- CdZn7S6Te2 (P3m1), +1.5% biaxial strain in the (11-20) plane: PET-OMAD-S (machine-learned potential) energy relative to the unstrained cell 3.464 meV/atom, mean in-plane stress, positive in tension 1.673 GPa
- Sn2PtS2Se4, sheet, +1.6% biaxial strain in its plane: SevenNet-l3i5 (machine-learned potential) energy relative to the unstrained cell 3.949 meV/atom, mean in-plane stress, positive in tension 0.937 N/m
- Al₂NCl, atomically thin sheet, isotropic in-plane strain of +1.5%: PBE energy relative to the unstrained cell 2.619 meV/atom, mean in-plane stress, positive in tension 0.820 N/m
- Ag₂CuSn (P2₁/m, monoclinic), +2% (001) biaxial strain: r2SCAN (remark: doubtful) energy relative to the unstrained cell 2.845 meV/atom
- GeSb₂SeTe₃ (R3m, rhombohedral), ε = -2.25% along [112̄0], all other strain components zero: optB88-vdW energy relative to the unstrained cell 3.947 meV/atom, uniaxial stress, positive in tension -1.833 GPa
- Ti2Ni2GeSi (P21/m), +1% biaxial strain in the (010) plane: LDA energy relative to the unstrained cell 2.391 meV/atom, mean in-plane stress, positive in tension 2.945 GPa
- GeSiN₂O (Cm, monoclinic), +1.5% uniaxial strain parallel to [010]: PET-OMAD-S+D3(BJ) (machine-learned potential) energy relative to the unstrained cell 1.769 meV/atom, uniaxial stress, positive in tension 2.967 GPa
- hcp elemental cadmium, -4.5% (101̄0) biaxial strain: CHGNet 0.3.0 (machine-learned potential) energy relative to the unstrained cell 3.753 meV/atom, mean in-plane stress, positive in tension -0.714 GPa
- InGaP₂ (Pmn2₁, orthorhombic), -2.25% (001) biaxial strain: GFN1-xTB (tight binding) energy relative to the unstrained cell 7.756 meV/atom, mean in-plane stress, positive in tension -2.357 GPa
- WMoS₄ (P3̄m1, trigonal), +0.5% (0001) biaxial strain: GFN1-xTB (tight binding) (remark: doubtful: it relaxed to a cell whose proportions differ from the given one's by over 8%) energy relative to the unstrained cell 0.577 meV/atom, mean in-plane stress, positive in tension 1.050 GPa
- InAlAsP (Pmm2), -2% uniaxial strain along [100]: PBEsol energy relative to the unstrained cell 2.929 meV/atom, uniaxial stress, positive in tension -1.985 GPa
- Sn₆SSe₃Te₂ (C2/m, monoclinic), -2.4% (001) biaxial strain: PET-OMat-S (machine-learned potential) energy relative to the unstrained cell 6.299 meV/atom, mean in-plane stress, positive in tension -1.472 GPa
- InBSb2 (P-4m2), +1.5% uniaxial strain along [001]: PET-OMat-S (machine-learned potential) energy relative to the unstrained cell 0.546 meV/atom, uniaxial stress, positive in tension 0.581 GPa
- Ni3Fe (R-3m), +1% biaxial strain in the (11-20) plane, other dimensions held: PET-OMat-S (machine-learned potential) energy relative to the unstrained cell 2.934 meV/atom, mean in-plane stress, positive in tension 4.140 GPa
- cubic BaZrO3 (Pm-3m), +1.5% biaxial strain in the (001) plane: MACE-MPA-0 (machine-learned potential) energy relative to the unstrained cell 6.571 meV/atom, mean in-plane stress, positive in tension 4.403 GPa
- SnWO₅ (Pm, monoclinic), -1.2% uniaxial strain parallel to [100]: PBEsol energy relative to the unstrained cell 1.245 meV/atom, uniaxial stress, positive in tension -2.128 GPa